DFT results

crystal, system, method, remark, result
3C-SiC (F-43m) with Ge on 1.56% of the Si sites (7.6×10²⁰ cm⁻³), "periodic array of neutral dopants, at the undoped r2SCAN lattice, site symmetry -43m", r2SCAN meta-GGA, not checked against measurements, mean nearest-neighbor distance of Ge 1.957 Å; displacement of Ge from the lattice site 0.00 Å; mean nearest-neighbor distance of the replaced atom in the undoped host 1.887 Å
"InAs:Ge (F-43m, N_Ge = 5.6×10²⁰ cm⁻³, 3.12% of In sites)", "periodic supercell, dopant charge state q = 0, undoped r2SCAN+rVV10 cell parameters, site point group -43m", r2SCAN meta-GGA, not checked against measurements, mean nearest-neighbor distance of Ge 2.523 Å; displacement of Ge from the lattice site 0.00 Å; mean nearest-neighbor distance of the replaced atom in the undoped host 2.634 Å
"InP:Ge (F-43m, N_Ge = 3.1×10²⁰ cm⁻³, 1.56% of In sites)", "periodic supercell, dopant charge state q = 0, undoped r2SCAN+rVV10 cell parameters, site point group -43m", r2SCAN meta-GGA, not checked against measurements, mean nearest-neighbor distance of Ge 2.430 Å; displacement of Ge from the lattice site 0.00 Å; mean nearest-neighbor distance of the replaced atom in the undoped host 2.549 Å
InGaZnO4 (R3m) with Ge on 11.1% of the Zn sites (1.4×10²¹ cm⁻³), "crystal with Ga and Zn in separate layers, periodic array of neutral dopants, at the undoped r2SCAN lattice, site symmetry m", r2SCAN meta-GGA, not checked against measurements; the cell's shape limits the site symmetry, mean nearest-neighbor distance of Ge 1.811 Å; shortest nearest-neighbor distance of Ge 1.809 Å; longest nearest-neighbor distance of Ge 1.817 Å; displacement of Ge from the lattice site 0.01 Å; mean nearest-neighbor distance of the replaced atom in the undoped host 1.987 Å